Simulation summary

Q: What does harmonic transition-state theory on rev-vdW-DF2 give for CH2CH2I* → CH2CHI* + H* on Rh(111) (remark: this method missed its lab check on barriers; only an estimate, as no saddle converged; a reactant or product has no intact minimum)?
A: The log10 of the reverse rate constant in s⁻¹ at 300 °C, per site at unit coverages is 8.4.

Task: estimate the harmonic transition-state theory on r2SCAN+rVV10//rev-vdW-DF2 result for the reaction Ru(dmbd)(CO)3* + O* → Ru(dmbd)(CO)2* + CO2* on Ru(0001) (dmbd: 2,3-dimethylbutadiene) (remark: the same calculation in rev-vdW-DF2 missed its lab check on barriers; only an estimate, as no saddle converged).
Answer: log10 of the reverse rate constant in s⁻¹ at 300 °C, per site at unit coverages 4.9

Task: estimate the harmonic transition-state theory on RPBE//rev-vdW-DF2 result for the bond-breaking step BI3* → BI2* + I* on boron-precovered molybdenum (110), 23.2 B nm⁻² (1.12 nm² cell).
Answer: log10 of the reverse rate constant in s⁻¹ at 300 °C, per site at unit coverages 4.8 and log₁₀ of the surface reaction probability per collision from the gas phase at 300 °C -4.0

Q: What does harmonic transition-state theory on optB88-vdW//rev-vdW-DF2 give for SiH3SiH(ads) → SiH3(ads) + SiH(ads) on Si-terminated t-MoSi2(112) (remark: the same calculation in rev-vdW-DF2 missed its lab check on barriers; the surface itself rearranges)?
A: The log10 of the reverse rate constant in s⁻¹ at 300 °C, per site at unit coverages is 4.1.